Simulation summary

- cubic In2O3(110) covered by cubic AlAs(110): r2SCAN+rVV10 work of separation 1.51 J/m², shortest distance across 1.76 Å, interface dipole 1.14 eV
- cubic GaAs(110) covered by cubic MgAg(110): r2SCAN+rVV10 (remark: this method failed a lab check: work of separation) work of separation 1.29 J/m²
- cubic InP(110) covered by antifluorite Na2Te(110): r2SCAN+rVV10 work of separation 0.493 J/m², shortest distance across 2.80 Å, interface dipole -1.12 eV
- cubic GaAs(110) covered by cubic ZrO2(110): r2SCAN+rVV10 work of separation 0.710 J/m², shortest distance across 1.84 Å, interface dipole -0.499 eV
- W(110) on NbC(001) (rock salt structure): r2SCAN+rVV10 work of separation 3.96 J/m², work of adhesion (at most twice the metal's surface energy) 3.96 J/m², contact angle 89.4 degrees, spacing 1.44 Å
- tetragonal InGaSb2(100) [zincblende (110)] covered by hexagonal YSi2(11-20), coincidence cell 3: r2SCAN+rVV10 (remark: this method failed a lab check: work of separation) work of separation 0.586 J/m²
- P63/mmc Cr2AlC(0001) on Pnma SnS(100): r2SCAN+rVV10 (remark: this method failed a lab check: work of separation) work of separation 2.45 J/m²
- Imma Zn2SnO4(100) [spinel (110)] on C2/c SrAl4O7(001): r2SCAN+rVV10 work of separation 1.82 J/m², shortest distance across 1.75 Å, interface dipole 0.156 eV